Calculated properties

crystal  space group  functional  result
tetragonal Y2PdAl8  P4/mmm, #123  DFT-r2SCAN  electrons per atom (filled shells, Y 4d) 2.7; band centre from the Fermi level (filled shells, Y 4d) -2.61 eV; electrons per atom (filled shells, Pd 4d) 9.3; band centre from the Fermi level (filled shells, Pd 4d) -4.95 eV; electrons per atom (filled shells, Al 3p) 2.0; band centre from the Fermi level (filled shells, Al 3p) -3.44 eV
monoclinic NaAg2ICl8  P2/m, #10  r2SCAN+rVV10  electrons per atom (filled shells, Ag 4d) 9.5; band centre from the valence band top (filled shells, Ag 4d) -3.17 eV; electrons per atom (filled shells, I 5p) 3.9; electrons per atom (filled shells, Cl 3p) 5.4; band centre from the valence band top (filled shells, Cl 3p) -2.34 eV
orthorhombic LaGaN  Cmcm, #63  DFT-r2SCAN  electrons per atom (filled shells, Ga 4p) 1.8; band centre from the Fermi level (filled shells, Ga 4p) -3.29 eV; electrons per atom (filled shells, N 2p) 4.0; band centre from the Fermi level (filled shells, N 2p) -3.51 eV
orthorhombic Nb14WPt  Cmmm, #65  DFT-r2SCAN  electrons per atom (filled shells, Nb 4d) 4.2; band centre from the Fermi level (filled shells, Nb 4d) -1.78 eV; electrons per atom (filled shells, W 5d) 5.0; band centre from the Fermi level (filled shells, W 5d) -1.98 eV; electrons per atom (filled shells, Pt 5d) 8.7; band centre from the Fermi level (filled shells, Pt 5d) -4.32 eV
PdGaAl4  I41/amd  DFT-r2SCAN  electrons per atom (filled shells, Al 3p) 2.0; band centre from the Fermi level (filled shells, Al 3p) -3.85 eV
rhombohedral Ga2Hf5N3  R-3m, #166  DFT-r2SCAN  electrons per atom (filled shells, Ga 4s) 1.1; band centre from the Fermi level (filled shells, Ga 4s) -6.44 eV; electrons per atom (filled shells, Ga 4p) 2.2; band centre from the Fermi level (filled shells, Ga 4p) -2.82 eV; electrons per atom (filled shells, Hf 5d) 2.7; band centre from the Fermi level (filled shells, Hf 5d) -3.35 eV
tetragonal TiTaBi  P4/nmm, #129  r2SCAN+rVV10  electrons per atom (filled shells, Bi 6p) 3.4; band centre from the Fermi level (filled shells, Bi 6p) -2.66 eV
hexagonal Y2PdAs2  P63mc, #186  DFT-r2SCAN  electrons per atom (filled shells, Y 4d) 1.9; electrons per atom (filled shells, Pd 4d) 9.3; band centre from the Fermi level (filled shells, Pd 4d) -3.71 eV; electrons per atom (filled shells, As 4s) 1.5; band centre from the Fermi level (filled shells, As 4s) -11.37 eV; electrons per atom (filled shells, As 4p) 4.0
tetragonal Sr2Rh3CuBi4  P-4m2, #115  r2SCAN+rVV10  electrons per atom (filled shells, Bi 6p) 3.6; band centre from the Fermi level (filled shells, Bi 6p) -3.28 eV
cubic Tl4Pa3NbO12  Im-3m, #229  DFT-r2SCAN  electrons per atom (filled shells, Tl 6s) 1.8; band centre from the valence band top (filled shells, Tl 6s) -3.06 eV; electrons per atom (filled shells, Tl 6p) 0.5; band centre from the valence band top (filled shells, Tl 6p) -3.09 eV; electrons per atom (filled shells, Pa 6d) 1.7; band centre from the valence band top (filled shells, Pa 6d) -4.19 eV
tetragonal NbNi4Ge2  P42/mnm, #136  DFT-r2SCAN  electrons per atom (filled shells, Nb 4d) 4.3; band centre from the Fermi level (filled shells, Nb 4d) -2.48 eV; electrons per atom (filled shells, Ni 3d) 8.9; band centre from the Fermi level (filled shells, Ni 3d) -2.11 eV; electrons per atom (filled shells, Ge 4s) 1.4; band centre from the Fermi level (filled shells, Ge 4s) -9.99 eV
Li2AgPb  F-43m  DFT-r2SCAN  electrons per atom (filled shells, Ag 4d) 9.8; band centre from the Fermi level (filled shells, Ag 4d) -4.95 eV; electrons per atom (filled shells, Pb 6s) 1.7; band centre from the Fermi level (filled shells, Pb 6s) -8.82 eV; electrons per atom (filled shells, Pb 6p) 3.6; band centre from the Fermi level (filled shells, Pb 6p) -2.13 eV
hexagonal TmFe6Sn6  P6/mmm, #191  DFT-r2SCAN  electrons per atom (filled shells, Tm 5d) 2.6; band centre from the Fermi level (filled shells, Tm 5d) -2.99 eV; electrons per atom (filled shells, Fe 3d) 6.8; band centre from the Fermi level (filled shells, Fe 3d) -2.91 eV; electrons per atom (filled shells, Sn 5s) 1.4; band centre from the Fermi level (filled shells, Sn 5s) -8.11 eV
tetragonal SrAcCrO4  I4mm, #107  r2SCAN+U  electrons per atom (filled shells, O 2p) 5.0; band centre from the valence band top (filled shells, O 2p) -2.85 eV
tetragonal Y5Au2Bi  I4/mcm, #140  DFT-r2SCAN  electrons per atom (filled shells, Bi 6p) 3.9; band centre from the Fermi level (filled shells, Bi 6p) -2.91 eV
tetragonal Y2Mn3RuGe4  P-4m2, #115  DFT-r2SCAN  electrons per atom (filled shells, Y 4d) 2.1; band centre from the Fermi level (filled shells, Y 4d) -2.83 eV; electrons per atom (filled shells, Mn 3d) 5.6; band centre from the Fermi level (filled shells, Mn 3d) -3.24 eV; electrons per atom (filled shells, Ru 4d) 7.5; band centre from the Fermi level (filled shells, Ru 4d) -2.63 eV
VMnIrAl  F-43m  DFT-r2SCAN  electrons per atom (filled shells, Al 3p) 2.5; band centre from the Fermi level (filled shells, Al 3p) -4.03 eV
tetragonal ordered Hf0.8Ti0.2Rh  P4/mmm, #123  DFT-r2SCAN  electrons per atom (filled shells, Hf 5d) 2.9; band centre from the Fermi level (filled shells, Hf 5d) -3.32 eV; electrons per atom (filled shells, Ti 3d) 2.7; band centre from the Fermi level (filled shells, Ti 3d) -2.68 eV; electrons per atom (filled shells, Rh 4d) 8.3; band centre from the Fermi level (filled shells, Rh 4d) -3.46 eV
cubic HfCoPtZn  F-43m, #216  DFT-r2SCAN  electrons per atom (filled shells, Zn 3d) 10; band centre from the Fermi level (filled shells, Zn 3d) -7.26 eV
rhombohedral K3Na3SrI8  R-3m, #166  r2SCAN+rVV10  electrons per atom (filled shells, K 3p) 6.0; band centre from the valence band top (filled shells, K 3p) -12.44 eV; electrons per atom (filled shells, I 5p) 5.7; band centre from the valence band top (filled shells, I 5p) -0.82 eV
CsAu2PSe4  I222  r2SCAN+rVV10  electrons per atom (filled shells, Cs 5p) 6.0; band centre from the valence band top (filled shells, Cs 5p) -7.95 eV; electrons per atom (filled shells, Au 5d) 9.6; band centre from the valence band top (filled shells, Au 5d) -3.07 eV; electrons per atom (filled shells, P 3p) 3.0; electrons per atom (filled shells, Se 4p) 4.5
monoclinic Sr2PdPt  P21/m, #11  DFT-r2SCAN  electrons per atom (filled shells, Pd 4d) 9.7; band centre from the Fermi level (filled shells, Pd 4d) -2.27 eV; electrons per atom (filled shells, Pt 5d) 9.5; band centre from the Fermi level (filled shells, Pt 5d) -2.33 eV
monoclinic Cr2P5O16  P2/c, #13  r2SCAN+U  electrons per atom (filled shells, Cr 3d) 3.9; band centre from the valence band top (filled shells, Cr 3d) -2.78 eV; electrons per atom (filled shells, P 3p) 1.0; band centre from the valence band top (filled shells, P 3p) -6.18 eV; electrons per atom (filled shells, O 2p) 4.9; band centre from the valence band top (filled shells, O 2p) -3.75 eV
Rb2CuMnI6  Cm  r2SCAN+U+rVV10  electrons per atom (filled shells, I 5p) 5.5; band centre from the Fermi level (filled shells, I 5p) -1.95 eV
Hf2CuAs  P21/m  DFT-r2SCAN  electrons per atom (filled shells, As 4p) 3.8; band centre from the Fermi level (filled shells, As 4p) -4.53 eV
monoclinic HfPd8In2  C2/m, #12  DFT-r2SCAN  electrons per atom (filled shells, In 5p) 2.0; band centre from the Fermi level (filled shells, In 5p) -3.65 eV
hexagonal AuHf4N2S  P-6m2, #187  DFT-r2SCAN  electrons per atom (filled shells, S 3p) 4.5; band centre from the Fermi level (filled shells, S 3p) -6.02 eV
tetragonal W6MoCr  P4/mmm, #123  DFT-r2SCAN  electrons per atom (filled shells, W 5d) 4.9; band centre from the Fermi level (filled shells, W 5d) -3.16 eV; electrons per atom (filled shells, Mo 4d) 5.2; band centre from the Fermi level (filled shells, Mo 4d) -3.16 eV; electrons per atom (filled shells, Cr 3d) 5.1; band centre from the Fermi level (filled shells, Cr 3d) -2.22 eV
orthorhombic Ba5SiSb2  Pnma, #62  r2SCAN+rVV10  electrons per atom (filled shells, Ba 5p) 6.0; band centre from the valence band top (filled shells, Ba 5p) -13.63 eV; electrons per atom (filled shells, Si 3p) 4.3; band centre from the valence band top (filled shells, Si 3p) -0.51 eV; electrons per atom (filled shells, Sb 5s) 1.8; band centre from the valence band top (filled shells, Sb 5s) -7.95 eV
orthorhombic Na2AgRhF8  Cmmm, #65  DFT-r2SCAN  electrons per atom (filled shells, Ag 4d) 9.3; band centre from the valence band top (filled shells, Ag 4d) -2.39 eV; electrons per atom (filled shells, Rh 4d) 6.6; band centre from the valence band top (filled shells, Rh 4d) -3.62 eV; electrons per atom (filled shells, F 2p) 5.6; band centre from the valence band top (filled shells, F 2p) -3.58 eV
hexagonal MnRhSn  P63/mmc, #194  DFT-r2SCAN  electrons per atom (filled shells, Mn 3d) 5.5; band centre from the Fermi level (filled shells, Mn 3d) -3.28 eV; electrons per atom (filled shells, Rh 4d) 8.6; band centre from the Fermi level (filled shells, Rh 4d) -2.66 eV; electrons per atom (filled shells, Sn 5s) 1.4; band centre from the Fermi level (filled shells, Sn 5s) -8.52 eV
tetragonal BaGaSbF  P4/nmm, #129  r2SCAN+rVV10  electrons per atom (filled shells, Sb 5s) 1.6; band centre from the Fermi level (filled shells, Sb 5s) -9.79 eV; electrons per atom (filled shells, Sb 5p) 3.7; band centre from the Fermi level (filled shells, Sb 5p) -3.38 eV; electrons per atom (filled shells, F 2p) 5.7; band centre from the Fermi level (filled shells, F 2p) -6.64 eV